First-principles data

tetragonal TiNbRu2 (P4/mmm) was studied in revTPSS, where its cell volume per atom equals 15.0 Å^3/atom. trigonal NaLiZnO2 (P3m1) was studied in WC, where its cell volume per atom equals 10.8 Å^3/atom. Within hybrid DFT (HSE06), orthorhombic TiRhAl4 (Cmmm) is found to have a cell volume per atom of 18.3 Å^3/atom. HgAl2Te4 (I-4) was studied in GLLB-SC, where its electron effective mass m* equals 0.29 m0. tetragonal HfZnBi (I4/mmm) (lattice fixed to that of TiZnBi) was studied in DFT (r2SCAN), where its mean distance to the closest neighbouring atom equals 2.787 angstrom and its average distance from the Hf site to its 12 nearest neighbors equals 2.965 angstrom. Within MS2, cubic Ni2PbO4 (Fd-3m) is found to have a calculated band gap Eg of 0.00 eV. tetragonal BeAgAuSiS4 (I-4) was studied in DFT (PBEsol), where its electron effective mass m* equals 0.22 m0. ReRh2 (Immm) was studied in HISS, where its cell volume per atom equals 13.5 Å^3/atom. tetragonal ordered InP0.8Sb0.2 (I-4) was studied in DFT (PBEsol), where its softest optical mode frequency at q = 0 (negative if unstable) equals 59.79 1/cm. Ti4ZnAlN2 (P-6m2) was studied in rVV10, where its average DOS within approximately ±0.2 eV of the Fermi level equals 0.441 states/eV per atom. monoclinic TlCu3S2 (C2/m) was studied in hybrid DFT (HSE06), where its cell volume per atom equals 18.6 Å^3/atom. orthorhombic Ca2SnSe2S (Imm2) was studied in hybrid DFT (HSE06) (remark: doubtful: it includes the strain energy of another functional's geometry), where its alloy formation enthalpy from the Immm parent compounds Ca2SnS3 and Ca2SnSe3 equals 7.890 meV/atom.